Simulation summary

| compound | symmetry | system | theory | remark | result |
|---|---|---|---|---|---|
| 4H-SiC | P63mc | interstitial C next to interstitial N, 4H polytype, charge +1, Cs symmetry, local vibrational mode: the 5th highest of 5, in a phonon gap | r2SCAN | its lab check passed, but had no case like this | ν_harm(¹⁵N) − ν_harm(¹⁴N) for isotopic substitution of the defect N -7.9 cm^-1; isotopic shift of the harmonic frequency on replacing a neighboring ²⁸Si with ³⁰Si -4.0 cm^-1 |
| InGaZnO4 | P2/m | N on O's site next to Si on Ga's site, Ga and Zn ordered in rows, charge +1, C1 symmetry, local vibrational mode: the highest of 4, mainly a stretch of O-Si | r2SCAN | its lab check passed, but had no case like this | harmonic vibrational frequency shift on substituting ³⁰Si for the defect's ²⁸Si -12.1 cm^-1; Δω_harm (¹⁶O → ¹⁸O at an O site 1.64 Å from the defect Si) -21.9 cm^-1 |
| diamond cubic Si | Fd-3m | C on Si's site next to interstitial H, charge +1, C3v symmetry, local vibrational mode: the 2nd highest of 4, a bend or wag of H across its bond to C, 2-fold degenerate | r2SCAN | - | ¹²C→¹³C isotope shift of the harmonic frequency for the defect's C atom -4.0 cm^-1 |
| zincblende GaAs | - | defect pair of the H interstitial and C replacing As, charge 0, C3v symmetry, local vibrational mode: the 2nd highest of 4, a bend or wag of H across its bond to C, 2-fold degenerate | r2SCAN | - | ¹²C→¹³C isotope shift of the harmonic frequency for the defect's C atom -5.4 cm^-1 |
| zincblende Si₀.₅Ge₀.₅ | - | defect pair of the H interstitial and B replacing Ge, an ordered alloy, charge 0, C3v symmetry, local vibrational mode: the 2nd highest of 6, 2-fold degenerate | r2SCAN | - | ¹¹B→¹⁰B isotope shift of the harmonic frequency for the defect's B atom 24.9 cm^-1 |
| α-GaN | - | defect pair of the H interstitial and Li replacing Ga, charge -1, C3v symmetry, local vibrational mode: the 4th highest of 6, mostly of atoms other than the defect's H and Li, in a phonon gap | r2SCAN | its lab check passed, but had no case like this | H→D isotope shift of the defect's harmonic vibrational frequency -7.6 cm^-1; H/D wavenumber ratio in the harmonic approximation on deuteration of the defect 1.016; harmonic isotope shift for ⁷Li → ⁶Li substitution at the defect Li site 3.3 cm^-1; harmonic wavenumber shift Δν for ¹⁵N-for-¹⁴N substitution at one nitrogen atom 1.01 Å from the defect's hydrogen -9.0 cm^-1 |
| hafnium oxide (HfO₂) | Pca2₁ | defect pair of the H interstitial and N replacing O, charge 0, at a 3-fold site of O, C1 symmetry, local vibrational mode: the 2nd highest of 3, a bend or wag of H across its bond to N | r2SCAN | - | ν_harm(¹⁵N) − ν_harm(¹⁴N) for isotopic substitution of the defect N -3.0 cm^-1 |
| monoclinic ZrO₂ | - | defect pair of the H interstitial and Al replacing Zr, charge 0, C1 symmetry, local vibrational mode: the highest of 2, mainly a stretch of O-H | r2SCAN | - | H→D isotope shift of the defect's harmonic vibrational frequency -995.5 cm^-1; H/D wavenumber ratio in the harmonic approximation on deuteration of the defect 1.376; Δω_harm (¹⁶O → ¹⁸O at an O site 0.97 Å from the defect H) -11.2 cm^-1 |
| bixbyite In₂O₃ | - | N interstitial, charge +2, C1 symmetry, local vibrational mode: the highest of 3 | r2SCAN | its lab check passed, but had no case like this | ν_harm(¹⁵N) − ν_harm(¹⁴N) for isotopic substitution of the defect N -24.0 cm^-1 |
| α-Al2O3 | R-3c | C on Al's site next to Zn on Al's site, charge 0, C1 symmetry, local vibrational mode: the 2nd highest of 3 | r2SCAN | its lab check passed, but had no case like this | ¹²C→¹³C isotope shift of the harmonic frequency for the defect's C atom -39.0 cm^-1 |
| β-Si3N4 | P63/m | C on Si's site next to P on Si's site, charge -1, C1 symmetry, local vibrational mode: the highest of 5, mainly a stretch of N-P | r2SCAN | - | harmonic wavenumber shift Δν for ¹⁵N-for-¹⁴N substitution at one nitrogen atom 1.54 Å from the defect's phosphorus -33.3 cm^-1 |
| α-quartz SiO₂ | - | defect pair of the K interstitial and C replacing Si, charge 0, C1 symmetry, local vibrational mode: the 2nd highest of 3, in a phonon gap | r2SCAN | its lab check passed, but had no case like this | ¹²C→¹³C isotope shift of the harmonic frequency for the defect's C atom -18.7 cm^-1 |
| monoclinic Ga₂O₃ | - | defect pair of a Ga-site vacancy and N replacing O, charge +4, at a 4-fold site of Ga and a 4-fold site of O, C1 but nearly Cs symmetry, local vibrational mode: the highest of 3, mainly a stretch of O-N | r2SCAN | its lab check passed, but had no case like this | ν_harm(¹⁵N) − ν_harm(¹⁴N) for isotopic substitution of the defect N -33.3 cm^-1; Δω_harm (¹⁶O → ¹⁸O at an O site 1.24 Å from the defect N) -17.1 cm^-1 |
| B4 ZnO | - | defect pair of the H interstitial and S replacing O, charge +1, Cs symmetry, local vibrational mode: the 3rd highest of 4 found about its light atoms, a bend or wag of H across its bond to O | r2SCAN | further local modes may be missing | Δω_harm (¹⁶O → ¹⁸O at an O site 0.98 Å from the defect H) -4.7 cm^-1 |